Simulation summary

Task: estimate the ωB97M-V//r2SCAN+rVV10 result for the etch step (*O)SiF3 + HF(g) + H2O(g) → *OH + H2O(g) + SiF4(g) (HF breaking the last Si-O back bond, with H2O as the proton's relay; once the site has reacted with 2 HF) on OH-terminated a-SiO2, 4.1 OH/nm² (bonded neighbors of one Si in the initial state: F (1.57 Å), F (1.57 Å), F (1.57 Å), O (1.59 Å), lateral cell area 1.45 nm²) (remark: not checked against measurements; one patch of a glass that a learned potential made; one site of one small amorphous model; the surface is metastable, as it has a lower form).
Answer: co-adsorption energy of both molecules before reaction (negative if bound) -1.34 eV, reaction energy (from the separated reactants to the separated products) -0.04 eV, reaction energy (from the separated reactants to the separated products, at the best site found) -0.11 eV, reaction energy (from the separated reactants to the adsorbed products, before desorption) -0.99 eV and desorption energy of both gaseous products 0.95 eV